{"compound": "tetragonal CuAgAuPd (110) surface", "space_group": "P4mm", "system": "8.1 Å thin film", "method": "r2SCAN meta-GGA", "remark": "doubtful", "average DOS within approximately ±0.2 eV of the Fermi level [states/eV per atom]": 0.381}
{"compound": "hexagonal IrSc₆Sb₂ (101̄0) surface", "space_group": "P6̄2m", "system": "19.8 Å thin film", "method": "HSE06 hybrid DFT", "average DOS within approximately ±0.2 eV of the Fermi level [states/eV per atom]": 0.727}
{"compound": "orthorhombic Rh₃Ta₂ (100) surface", "space_group": "Fdd2", "system": "9.4 Å thin film", "method": "v2-sregTM", "average DOS within approximately ±0.2 eV of the Fermi level [states/eV per atom]": 0.913}
{"compound": "VNiGe", "space_group": "Pnma", "system": "(010) surface, 3.6 Å film", "method": "DFT (PBEsol)", "average DOS within approximately ±0.2 eV of the Fermi level [states/eV per atom]": 0.852}
{"compound": "tetragonal InCo₂Hf₂ (100) surface", "space_group": "P4/mbm", "system": "3.5 Å thin film", "method": "DFT (PBEsol)", "average DOS within approximately ±0.2 eV of the Fermi level [states/eV per atom]": 0.860}
{"compound": "tetragonal Ir₈W", "space_group": "I4/mmm", "method": "r2SCAN meta-GGA", "average DOS within approximately ±0.2 eV of the Fermi level [states/eV per atom]": 0.696}
{"compound": "GaPtCoMn", "system": "film, in (110) orientation,, approximately 8 Å thick", "method": "DFT (PBEsol)", "average DOS within approximately ±0.2 eV of the Fermi level [states/eV per atom]": 0.620, "spin polarisation in the vicinity of the Fermi level [%]": -9.39, "highest spin moment of any atom [Bohr magnetons]": 3.732}
{"compound": "NiAl", "space_group": "P3m1", "system": "(11-20) surface, 4.1 Å film", "method": "DFT (PBEsol)", "average DOS within approximately ±0.2 eV of the Fermi level [states/eV per atom]": 0.930}
{"compound": "ZrIrSi", "space_group": "Pnma", "system": "(100) surface, 6.5 Å film", "method": "SCAN+rVV10", "average DOS within approximately ±0.2 eV of the Fermi level [states/eV per atom]": 0.734}
{"compound": "cubic AlCuPt (110) surface", "space_group": "F4̄3m", "system": "6.1 Å thin film", "method": "r2SCAN+SOC", "average DOS within approximately ±0.2 eV of the Fermi level [states/eV per atom]": 0.300}
{"compound": "tetragonal Pd₃Mn₂", "space_group": "I4/mmm", "experiment": "Pd3Mn2 (phase not stated): ordered moment 4.3 μB (for Mn, neutron diffraction)", "method": "DFT-LDA", "remark": "not the ground state", "average DOS within approximately ±0.2 eV of the Fermi level [states/eV per atom]": 0.578, "spin polarisation in the vicinity of the Fermi level [%]": -17.62, "highest spin moment of any atom [Bohr magnetons]": 3.770}
{"compound": "NiSnBi", "system": "(11-20) film, about 8 Å thick (on the ordered crystal's own axes), with Pb for the outermost Sn", "method": "r2SCAN meta-GGA", "remark": "doubtful", "average DOS within approximately ±0.2 eV of the Fermi level [states/eV per atom]": 0.501}
{"compound": "orthorhombic Al₄CuPdY₂ (010) surface", "space_group": "Amm2", "system": "4.2 Å thin film", "method": "AM05", "average DOS within approximately ±0.2 eV of the Fermi level [states/eV per atom]": 0.679}
{"compound": "Hf₃SiN", "system": "film, in (110) orientation,, with a thickness of about 10 Å, orientation given in the ordered crystal's own axes", "method": "vdW-DF2", "average DOS within approximately ±0.2 eV of the Fermi level [states/eV per atom]": 0.708}
{"compound": "tetragonal Nb₃Ti₂N₅", "space_group": "I4/mmm", "method": "BEEF-vdW", "average DOS within approximately ±0.2 eV of the Fermi level [states/eV per atom]": 0.448}
{"compound": "tetragonal Al₄NiPtIr₂ (110) surface", "space_group": "P4mm", "system": "6.2 Å thin film", "method": "HSE06 hybrid DFT", "average DOS within approximately ±0.2 eV of the Fermi level [states/eV per atom]": 0.391}